DFT results

AuGaTe2 (space group Pna21) by r2SCAN+rVV10 => ⟨V_Bader⟩(Au) 28.8 Å³, ⟨V_Bader⟩(Ga) 18.3 Å³, ⟨V_Bader⟩(Te) 35.4 Å³
Ba2MnZn2As2O2 (space group No. 139) by DFT (r2SCAN) => ⟨V_Bader⟩(Ba) 23.8 Å³, ⟨V_Bader⟩(Mn) 11.9 Å³, ⟨V_Bader⟩(Zn) 14.7 Å³, ⟨V_Bader⟩(As) 28.5 Å³, ⟨V_Bader⟩(O) 13.9 Å³
BaInGa (space group No. 129) by DFT (r2SCAN) => ⟨V_Bader⟩(Ba) 32.3 Å³, ⟨V_Bader⟩(In) 26.8 Å³, ⟨V_Bader⟩(Ga) 33.2 Å³
Mn3Fe13 (space group No. 38) by DFT (r2SCAN) => ⟨V_Bader⟩(Mn) 11.8 Å³, ⟨V_Bader⟩(Fe) 12.1 Å³
Ca2CuZn (space group R3m) by r2SCAN+rVV10 => ⟨V_Bader⟩(Ca) 24.7 Å³, ⟨V_Bader⟩(Cu) 29.6 Å³, ⟨V_Bader⟩(Zn) 30.3 Å³
Sr7CaPd2O12 (space group No. 155) by DFT (r2SCAN) => ⟨V_Bader⟩(Sr) 16.4 Å³, ⟨V_Bader⟩(Ca) 11.9 Å³, ⟨V_Bader⟩(Pd) 10.8 Å³, ⟨V_Bader⟩(O) 14.2 Å³
Y2ZnS4 (space group Pnma) by DFT (r2SCAN) => ⟨V_Bader⟩(Y) 14.6 Å³, ⟨V_Bader⟩(Zn) 13.4 Å³, ⟨V_Bader⟩(S) 31.4 Å³
Cs2NaTlSb2 (space group No. 72) by r2SCAN+rVV10 => ⟨V_Bader⟩(Cs) 43.0 Å³, ⟨V_Bader⟩(Na) 10.9 Å³, ⟨V_Bader⟩(Tl) 29.4 Å³, ⟨V_Bader⟩(Sb) 54.0 Å³
PBr7 (space group No. 62) by r2SCAN+rVV10 => ⟨V_Bader⟩(P) 12.6 Å³, ⟨V_Bader⟩(Br) 34.9 Å³
Sc5Co2Ge (space group No. 140) by DFT (r2SCAN) => ⟨V_Bader⟩(Sc) 13.1 Å³, ⟨V_Bader⟩(Co) 25.2 Å³, ⟨V_Bader⟩(Ge) 36.7 Å³
SrIr4Si2 (space group No. 136) by DFT (r2SCAN) => ⟨V_Bader⟩(Sr) 15.6 Å³, ⟨V_Bader⟩(Ir) 18.7 Å³, ⟨V_Bader⟩(Si) 11.5 Å³
Er3CuGeS7 (space group P63) by DFT (r2SCAN) => ⟨V_Bader⟩(Er) 14.9 Å³, ⟨V_Bader⟩(Cu) 12.8 Å³, ⟨V_Bader⟩(Ge) 11.7 Å³, ⟨V_Bader⟩(S) 24.4 Å³
KTlBeBr4 (space group P21/m) by r2SCAN+rVV10 => ⟨V_Bader⟩(K) 21.0 Å³, ⟨V_Bader⟩(Tl) 32.5 Å³, ⟨V_Bader⟩(Be) 2.1 Å³, ⟨V_Bader⟩(Br) 37.9 Å³
Sc5NbN6 (space group No. 12) by DFT (r2SCAN) => ⟨V_Bader⟩(Sc) 8.7 Å³, ⟨V_Bader⟩(Nb) 10.8 Å³, ⟨V_Bader⟩(N) 13.2 Å³
Y3FeAl3Ge2 (space group No. 189) by DFT (r2SCAN) => ⟨V_Bader⟩(Y) 15.7 Å³, ⟨V_Bader⟩(Fe) 24.1 Å³, ⟨V_Bader⟩(Al) 14.8 Å³, ⟨V_Bader⟩(Ge) 29.9 Å³
half-Heusler LiInSn (space group F-43m) by DFT (r2SCAN) => ⟨V_Bader⟩(Li) 4.3 Å³, ⟨V_Bader⟩(In) 32.6 Å³, ⟨V_Bader⟩(Sn) 38.7 Å³